Compound  Space group  System  Theory  Remark  Result
amorphous SiO2 with 4.1 Si-CH3 per nm²  -  reaction Mo(CO)6 → MoC6O6(CH3)* (in which the surface's Si-C bond parts, with what it took from the surface in brackets), 1.45 nm² cell  r2SCAN+rVV10  one patch of a glass that a learned potential made; the slab may have a lower form  Bader charge of the reacting Si atom at the transition state 3.06 e; Bader charge of the reacting O atom at the transition state -1.24 e
reaction Ti(CH3CH(CH3)O)2* → Ti(CH3CH(CH3)O)* + CH3CH(CH3)O* on Si-terminated C49-TiSi2(021) (axes a < c < b)  -  -  optB88-vdW//rev-vdW-DF2  the same calculation in rev-vdW-DF2 missed its lab check; the surface itself rearranges  activation barrier from the adsorbed reactant 0.59 eV
bare Cu(111)  -  reaction Hf(NEtMe)4 → Hf(NEtMe)3* + NEtMe* (Hf(NEtMe)4 = tetrakis(ethylmethylamido)hafnium) at a full inhibitor layer of acetylacetone (enol) (bound by Hacac → C5H7O2* + ½ H2; 2.7 per nm²), 1.48 nm² cell  optB88-vdW//r2SCAN+rVV10  not checked against measurements; a product has no bond to the surface, and might desorb; includes a rearrangement of the surface; the inhibitors move aside, over an unknown barrier  reaction energy (from the separated reactants to the adsorbed products) -1.99 eV
F/Si(100)-(2×1) (two F per dimer, one on each atom)  -  one impact of a neutral 25 eV Ar atom, incident along the normal, on a line that passes 1.31 Å from Si 2.5 Å below the top and 0.63 Å from Si 3.9 Å below the top, slab at 0 K, depths below the host's highest atom, negative above it  r2SCAN molecular dynamics  one trajectory, not a mean  depth of the projectile (at 1.2 fs) -3.99 Å; depth of the projectile (at 7.1 fs) -3.34 Å; depth of the projectile (at 13 fs) -2.69 Å; depth of the projectile (at 19 fs) -2.04 Å; depth of the projectile (at 25.1 fs) -1.39 Å; depth of the projectile (at 31.3 fs) -0.74 Å
amorphous InGaZnO4 of low density (5.24 g/cm³)  -  12 non-hydroxyl O atoms (those within 4 Å of the defect) at interstitial H (charge -1; as a hydroxyl; nearest metals Zn at 2.4 Å, In at 2.6 Å, In at 3.0 Å, Ga at 3.2 Å and Ga at 3.2 Å)  r²SCAN  not checked against measurements; a learned potential made the glass; metals trap two of the electrons, and in HSE06 such forms are almost never as stable as charge +1; includes a lasting rearrangement of the glass; without the cell's charged background, about 0.2 eV higher per unit of positive charge  mean initial-state O 1s binding-energy shift (relative to the same atoms without the defect) -0.03 eV
Ge  Fd-3m, cubic  Ge primary knock-on atom (PKA), PKA bonded to 4 Ge, 144-atom supercell, T = 0 K, recoil about 3° off [111] and 3° from the direction to a bonded neighbor, impact parameter 0.1 Å with the Ge atom 2.5 Å ahead, single trajectory at a PKA energy of 11.9 eV  r2SCAN molecular dynamics  -  time of the highest potential energy 174.0 fs; distance of the struck atom from its site (at the highest potential energy) 0.33 Å; closest Ge-Ge approach in the cell 1.74 Å
MoHO2Br* → MoO2Br* + H* on Mo(110)  -  -  rev-vdW-DF2  this method puts whole depositions too far uphill  reaction energy (each species adsorbed separately) -0.15 eV
MgCuSn  F-43m  r2SCAN structure  r2SCAN + Boltzmann transport with a constant relaxation time  this method missed its lab check on Hall coefficients for a constant mean free path  ordinary weak-field Hall coefficient at 295 K (negative if electron-like) 1.72 ×10⁻¹⁰ m³/C
β-Si3N4(0001) termination carrying 6.0 NH2 + 6.0 NH per nm²  -  C atom (in C3H7Cl2Si; bonded to 2 H and 2 C) of the adsorbed product of the step N-H* + Si(nPr)Cl3 → N-Si(nPr)Cl2* + HCl, adsorbate coverage of 0.67 per nm²  PBEsol ΔSCF on r2SCAN+rVV10 geometries  not checked against measurements; the product may have lower forms  core-level C 1s binding-energy shift (relative to C bonded to 2 H and 2 C in gaseous Si(nPr)Cl3) -1.95 eV
gaseous MoMe3⁺  -  triplet, cation of: trimethylmolybdenum  ωB97X-D3(BJ)  -  shortest Mo-C distance (center to ligand) 1.982 Å; longest Mo-C distance (center to ligand) 2.042 Å; smallest C-Mo-C angle 108 degrees; largest C-Mo-C angle 111 degrees
BN  F-43m  interstitial Ni, neutral  r²SCAN  -  distance from Ni to N (the nearest N) 1.70 Å; distance from Ni to N (the 2nd nearest N) 1.78 Å; distance from Ni to B (the 2 nearest B) 1.81 Å; distance from Ni to N (the 3rd nearest N) 1.81 Å; distance from Ni to N (the 4th nearest N) 1.96 Å; distance from Ni to B (the 3rd nearest B) 1.96 Å
isolated system of one neutral nickel atom and one neutral bromine atom  -  lowest electronic state found, relative to the separated-atom limit  scalar-relativistic PBE0  not checked against measurements  interaction energy (0.25 Å apart) 10012.8 eV; interaction energy (0.3 Å apart) 6616.9 eV; interaction energy (0.35 Å apart) 4380.4 eV; interaction energy (0.4 Å apart) 2994.1 eV; interaction energy (0.45 Å apart) 2131.4 eV; interaction energy (0.5 Å apart) 1561.7 eV
the reaction CH3CH* → CH3C* + H* on Al-terminated γ-TiAl(110)  -  -  optB88-vdW//rev-vdW-DF2  the same calculation in rev-vdW-DF2 missed its lab check  activation barrier from the adsorbed reactant 0.43 eV
NiSi  Pnma, orthorhombic  substitutional titanium on the nickel site, element-rich limits at μi = μi(pure element) or where a vacancy formation energy reaches zero, other compounds neglected  RPBE on r2SCAN geometries  not checked against measurements  solution energy (Ni-rich, Ti from bulk Ti) 1.19 eV; solution energy (Si-rich, Ti from bulk Ti) 0.26 eV
the aqueous cleavage of the Si-Cl bond of Si(OSiH3)(OH)2-Cl (a cluster model of SiO2 with leftover Cl) by OH⁻  -  3 further explicit waters, etchant at 1 mol/L, direct path with no adduct  DLPNO-CCSD(T)/CBS//B3LYP-D4 plus ωB97M-V/SMD solvation  this method missed its lab check  Gibbs energy barrier at 25 °C (largest rise from the reactants or any minimum reached first) 51.9 kJ/mol; log10 of the Eyring rate per bond in s⁻¹ (25 °C, 1 mol/L of etchant) 3.7
amorphous In-Ga oxide (In:Ga = 1:5)  -  Ga atom (bonded to 4 O at 1.80 to 1.89 Å), defect-free, quenched sample 2  r2SCAN with semicore states  such values missed their lab check; a learned potential made the glass  quadrupole coupling C_Q of ⁷¹Ga -19.5 MHz
intermediate in the aqueous cleavage of the Si-H bond of Si(GeH3)(SiH3)2-H (a cluster model of SiGe) by F⁻  -  3 further explicit waters, etchant at 1 mol/L, associative path; at this point: adduct  ωB97M-V/SMD//B3LYP-D4  -  Si-H Wiberg bond order (bond to the leaving group) 0.91; intrinsic atomic orbital charge on the central Si 0.38 e; intrinsic atomic orbital charge on the leaving H -0.14 e; Si-F Wiberg bond order (new bond) 0.27
a-HfF4  -  reaction HfBr3* + F* → Hf vacancy + HfFBr3(g) at a top Hf atom (originally bonded to 6 F), A = 1.39 nm² per surface cell  ωB97M-V//r2SCAN+rVV10  not checked against measurements; a state may be metastable; one site of one small amorphous model  desorption energy of the etch product 2.77 eV
wurtzite Al0.67Sc0.33N with B on 8.33% of the cation sites  -  (0001) film at +1% biaxial strain, one quasi-random Al28Sc16B4N48 cell, single domain  r²SCAN  not checked against measurements  piezoelectric constant e33 2.42 C/m²; piezoelectric constant e31 -0.72 C/m²; piezoelectric constant e15 -0.18 C/m²; piezoelectric constant e31,f of a clamped film -2.33 C/m²
wurtzite BeO  -  substitutional lithium on the beryllium site, most stable geometry for each charge state  HSE  not checked against measurements  lowest principal value of the elastic dipole (positive if it expands the crystal) (charge -1, Fermi level at the valence band top) 2.5 eV; middle principal value of the elastic dipole (positive if it expands the crystal) (charge -1, Fermi level at the valence band top) 9.8 eV; highest principal value of the elastic dipole (positive if it expands the crystal) (charge -1, Fermi level at the valence band top) 9.8 eV
neutral hydrolysis of the Si–O bond of the borosilicate glass model cluster SiF3–OB(OH)2 in water  -  3 additional explicit water molecules, pure water, associative mechanism  DLPNO-CCSD(T)/CBS//B3LYP-D4 plus ωB97M-V/SMD solvation  this method missed its lab check  Gibbs energy of the product complex relative to the separated reactants (25 °C) 7.2 kJ/mol
bare Ru(0001)  -  C atom (bonded to 2 H and 2 C, and to Ru of the surface) of intact adsorbed 3-hexyne, coverage 0.99 per nm²  r2SCAN+rVV10  -  shortest bond length C-H 1.10 Å; longest bond length C-H 1.13 Å; shortest bond length C-C 1.51 Å; longest bond length C-C 1.52 Å; bond length C-Ru (to the surface) 2.57 Å; height above the adsorbate-free surface's top heavy atom 2.5 Å
clean tungsten (110) surface  -  H2O adsorbed on a full inhibitor layer of 2,2,6,6-tetramethyl-3,5-heptanedione (enol) (bound by Hthd → C11H19O2* + ½ H2; 1.3 per nm²), in-plane cell area 1.48 nm², pressure of the gas 10 Pa  transition-state theory on optB88-vdW//r2SCAN+rVV10  r2SCAN+rVV10 missed its lab check on layers' densities and losses  log10 of the equilibrium fractional coverage by the intact molecule, ignoring reactions (250 °C) -6.4
monoclinic HfO2  P21/c, monoclinic  interstitial molybdenum atom, total magnetic moment 1 μB for q = +1 and 0 μB for q = 0  r²SCAN  the spin is unsure; such values missed their lab check  relaxation energy (charge +1, from the geometry of charge 0) 0.81 eV; Huang Rhys factor (charge +1, from the geometry of charge 0) 24; effective phonon energy (charge +1, along the +1/0 configuration coordinate) 26 meV; relaxation energy (charge 0, from the geometry of charge +1) 0.75 eV; Huang Rhys factor (charge 0, from the geometry of charge +1) 22; effective phonon energy (charge 0, along the +1/0 configuration coordinate) 25 meV